DFT results

orthorhombic MnSnPb [No. 46] by PET-OMat-S (machine-learned potential) => E_form 0.12 eV atom⁻¹